DFT results

Task: estimate the r2SCAN+U result for β-oxovanadium(IV) sulfate in Pnma.
Answer: rms vibrational amplitude of vanadium along a single axis at T = 0 K 0.039 Å, rms vibrational amplitude of sulfur along a single axis at T = 0 K 0.039 Å and rms vibrational amplitude of oxygen along a single axis at T = 0 K 0.061 Å

Q: What does r2SCAN+U give for monoclinic Bi2CoMnO6 in C2/c (300 K)?
A: The lattice thermal conductivity along the a axis within a single 100 nm grain is 1.9 W/m-K, the lattice thermal conductivity along the b axis within a single 100 nm grain is 1.8 W/m-K and the phonon thermal conductivity in the c direction inside one 100 nm grain is 1.9 W/m-K.

Q: What does DFT-r2SCAN give for the silver 3d core state in rhombohedral AgMnIn4S8 in R3m (reference: silver, in space group 225)?
A: The binding energy E_B (E_F = 0) is 367.13 eV, the ΔBE is -1.17 eV, the initial-state contribution to the core-level shift is -1.36 eV and the final-state contribution to the core-level shift is 0.19 eV.

Task: estimate the r2SCAN + spin-orbit coupling result for electrons in Cu4HfTe4 in I-42m (remark: The undoped crystal's own electrons and holes change the coefficient by 10 μV/K or more up to 10¹⁸ per cm³ at 900 K, and the second set's often at heavier doping and lower temperature too. Those values hang on the gap, and on giving electrons and holes the same relaxation time. r2SCAN usually makes a gap too narrow. HSE06 gives these bands a gap of 1.88 eV).
Answer: thermopower S with 1e+18 carriers/cm³ at 300 K -588 uV/K, thermopower S with 1e+19 carriers/cm³ at 300 K -390 uV/K, thermopower S with 1e+20 carriers/cm³ at 300 K -198 uV/K and thermopower S with 1e+21 carriers/cm³ at 300 K -53 uV/K

Task: estimate the HSE06 + spin-orbit coupling result for orthorhombic CaPtGe2 in Immm.
Answer: intrinsic conductivity per unit relaxation time (σ/τ) at T = 300 K 290 ×10¹⁸ per Ω m s, intrinsic conductivity per unit relaxation time (σ/τ) at T = 600 K 290 ×10¹⁸ per Ω m s and intrinsic conductivity per unit relaxation time (σ/τ) at T = 900 K 280 ×10¹⁸ per Ω m s

Q: What does DFT-r2SCAN give for monoclinic CuPt2S4 in P2/m?
A: The ⟨ε_static⟩ is 17.9, the mean polar optical phonon energy is 26 meV and the mean phonon frequency is 29 meV.

Q: What does DFT-r2SCAN give for half-Heusler YNiBi in F-43m (remark: signs depend on the cell's orientation)?
A: The linear electrooptic coefficient r41 (electronic only) is 8.12 pm/V.

Task: estimate the HSE06 + spin-orbit coupling result for holes in the valence band of ε-silver vanadium oxide in C2/m.
Answer: thermopower S with 1e+18 carriers/cm³ at 600 K 743 uV/K, thermopower S with 1e+19 carriers/cm³ at 600 K 545 uV/K, thermopower S with 1e+20 carriers/cm³ at 600 K 347 uV/K and thermopower S with 1e+21 carriers/cm³ at 600 K 151 uV/K

Q: What does r2SCAN+U give for Fe2In2O7 in Fd-3m (remark: may be too low, without LO-TO splitting)?
A: The highest lattice vibrational frequency is 658 cm-1.

Task: estimate the DFT-HSE06 result for the Ge 3d5/2 core level of Bi2GeS4 in R-3m.
Answer: BE relative to the VBM 29.19 eV

Q: What does DFT-HSE06 give for rhombohedral PdPt3S8 in R-3m?
A: The ε_∞ is 11.4, the refractive index (RI) is 3.37, the birefringence is 1.338, the below-gap reflectance is 0.294 and the electronic polarisability is 43.9 Å³ per formula unit.

Q: What does DFT-r2SCAN give for rhombohedral ScZr2Ru4Ga in R-3m?
A: The ħω_max is 37 meV.

Q: What does DFT-r2SCAN give for tetragonal ordered In0.5Al0.5N in I-42d (remark: signs depend on the cell's orientation)?
A: The piezoelectric stress constant (e14) is 0.59 C m⁻² and the piezoelectric stress constant (e36) is 0.63 C m⁻².

Task: estimate the DFT-r2SCAN result for orthorhombic CsBrF4 (cesium tetrafluoridobromate(III)) in Immm.
Answer: highest lattice vibrational frequency 567 cm-1, zone-center wavenumber ν_LO of the highest longitudinal mode 567 cm-1, average phonon wavenumber 200 cm-1, Debye temperature Θ_D based on the mean phonon frequency ⟨ω⟩ 384 K, largest phonon band gap 87 cm-1 and zero-point vibrational energy 37.2 meV per atom

Task: estimate the DFT-HSE06 result for monoclinic Bi2WO4(TeO3)2 in C2/c.
Answer: ε_∞ 5.02, refractive index (RI) 2.24, birefringence 0.091, below-gap reflectance 0.147 and electronic polarisability 29.1 Å³ per formula unit

Task: estimate the r2SCAN + spin-orbit coupling result for holes in the valence band of 1T-hafnium(IV) sulfide in P-3m1 (remark: The undoped crystal's own electrons and holes change the coefficient by 10 μV/K or more up to 10¹⁸ per cm³ at 900 K, and the second set's often at heavier doping and lower temperature too. Those values hang on the gap, and on giving electrons and holes the same relaxation time. r2SCAN usually makes a gap too narrow. HSE06 gives these bands a gap of 1.84 eV).
Answer: thermopower S with 1e+18 carriers/cm³ at 300 K 581 uV/K, thermopower S with 1e+19 carriers/cm³ at 300 K 382 uV/K, thermopower S with 1e+20 carriers/cm³ at 300 K 185 uV/K and thermopower S with 1e+21 carriers/cm³ at 300 K 47 uV/K

Task: estimate the DFT-r2SCAN result for triclinic Sr2B5O9(OH)·H2O in P1 (remark: signs depend on the cell's orientation).
Answer: piezoelectric stress constant (e21) -0.15 C m⁻², piezoelectric stress constant (e22) 0.18 C m⁻², piezoelectric stress constant (e23) 0.08 C m⁻², piezoelectric stress constant (e24) 0.07 C m⁻², piezoelectric stress constant (e25) 0.05 C m⁻² and piezoelectric stress constant (e26) 0.05 C m⁻²

Task: estimate the DFT-r2SCAN result for Ag3SiF7 in Cm (remark: signs depend on the cell's orientation).
Answer: Pockels coefficient r42 0.56 pm/V, Pockels coefficient r13 -0.40 pm/V, Pockels coefficient r62 0.35 pm/V and Pockels coefficient r33 -0.05 pm/V

Q: What does r2SCAN and r2SCAN+rVV10 give for orthorhombic KAs in P212121?
A: The largest component of the Pockels tensor is 2.62 pm/V, the maximum electro-optic figure of merit n³r is 33.4 pm/V and the largest n³r divided by the dielectric constant along the field is 3.38 pm/V.

Q: What does r2SCAN+U and HSE06 give for AgMnPO4 in P-1?
A: The ε(0) is 12.5.

Task: estimate the r2SCAN + spin-orbit coupling result for orthorhombic In4S3 in Pnnm (remark: The undoped crystal's own electrons and holes change the coefficient by 10 μV/K or more up to 10¹⁸ per cm³ at 900 K, and the second set's often at heavier doping and lower temperature too. Those values hang on the gap, and on giving electrons and holes the same relaxation time. r2SCAN usually makes a gap too narrow. HSE06 gives these bands a gap of 1.03 eV).
Answer: intrinsic conductivity per unit relaxation time (σ/τ) at T = 600 K 0.0019 ×10¹⁸ per Ω m s and intrinsic conductivity per unit relaxation time (σ/τ) at T = 900 K 0.045 ×10¹⁸ per Ω m s

Q: What does r2SCAN + spin-orbit coupling give for electron carriers in monoclinic CaGe(PO4)2 in C2/c?
A: The (S²σ/τ)_max at T = 300 K is 6.0 ×10¹⁰ W/(m K² s), the (S²σ/τ)_max at T = 600 K is 17 ×10¹⁰ W/(m K² s) and the (S²σ/τ)_max at T = 900 K is 28 ×10¹⁰ W/(m K² s).

Task: estimate the r2SCAN + spin-orbit coupling result for electron carriers in monoclinic BiGaRh2S6 in P21/m (remark: The undoped crystal's own electrons and holes change the coefficient by 10 μV/K or more up to 10¹⁸ per cm³ at 600 K and up to 10¹⁹ at 900 K, and the second set's often at heavier doping and lower temperature too. Those values hang on the gap, and on giving electrons and holes the same relaxation time. r2SCAN usually makes a gap too narrow. HSE06 gives these bands a gap of 1.55 eV).
Answer: (S²σ/τ)_max at T = 300 K 11 ×10¹⁰ W/(m K² s), (S²σ/τ)_max at T = 600 K 18 ×10¹⁰ W/(m K² s) and (S²σ/τ)_max at T = 900 K 22 ×10¹⁰ W/(m K² s)

Q: What does DFT-r2SCAN give for alpha-sodium disulphide in P-62m?
A: The ε(0) is 6.5.

Task: estimate the HSE06 + spin-orbit coupling result for Sn2Se3S in P-1.
Answer: intrinsic thermopower at 600 K with a scattering rate proportional to the density of states -896 uV/K and intrinsic thermopower at 900 K with a scattering rate proportional to the density of states -621 uV/K

Task: estimate the r2SCAN+rVV10 result for monoclinic Ba2CaIn2P4 in C2/m.
Answer: vibrational free energy at 50 K 30 meV per atom, vibrational free energy at 100 K 25 meV per atom, vibrational free energy at 200 K 3 meV per atom, vibrational free energy at 298 K -29 meV per atom, vibrational free energy at 600 K -170 meV per atom and vibrational free energy at 1000 K -416 meV per atom

Q: What does DFT-r2SCAN give for monoclinic SrAg2GeSe2S2 in C2?
A: The Frohlich constant for electrons is 1.13, the E_b (electron polaron) is 21 meV, the polaron effective mass m*_p (electron) is 0.29 m_e, the dimensionless Fröhlich hole–phonon coupling constant is 1.45, the stabilisation energy of the hole polaron is 28 meV and the hole-polaron mass m_pol is 0.52 m_e.

Task: estimate the DFT-r2SCAN result for La4Ge3 in I-43d.
Answer: average phonon wavenumber 106 cm-1, Debye temperature Θ_D based on the mean phonon frequency ⟨ω⟩ 204 K, largest phonon band gap 8 cm-1, zero-point vibrational energy 19.8 meV per atom and c_v at 298 K 0.220 J/(g K)

Task: estimate the DFT-r2SCAN result for Sr2BiVO6 in Cmc21.
Answer: highest polar LO phonon frequency 875 cm-1

Task: estimate the HSE06 + spin-orbit coupling result for electron carriers in zinc gallium oxide spinel.
Answer: thermopower S with 1e+18 carriers/cm³ at 300 K -330 uV/K, thermopower S with 1e+19 carriers/cm³ at 300 K -148 uV/K and thermopower S with 1e+20 carriers/cm³ at 300 K -40 uV/K

Q: What does r2SCAN+U give for Ag2NiF6 in P42/mnm?
A: The formation energy is -1.61 eV per atom.

Task: estimate the DFT-r2SCAN result for orthorhombic Mg3Nb2O8 in Cmce (600 K).
Answer: lattice contribution to the thermal conductivity 4.5 W/m-K, lattice thermal conductivity κ_pure of isotopically pure material 4.5 W/m-K, lattice contribution to the thermal conductivity with 100 nm grains 3.5 W/m-K, thermal diffusivity α (lattice only) 1.4 mm²/s, C_V per unit volume 3.16 MJ/(m³ K) and C_v-weighted anharmonic phonon linewidth as % of frequency 4.0